DFT results

unsupported 5-cation-layer (111) slab cleaved from ferroelectric o-HfO2 (Pca21), polar along c, each face carrying 1 NH3 per 45 Å² surface cell / LDA on r2SCAN+rVV10 geometries (remark: not checked against measurements; sensitive to the arrangement of H) / vacuum level (VL) offset of the +P face with respect to the −P face -1.78 eV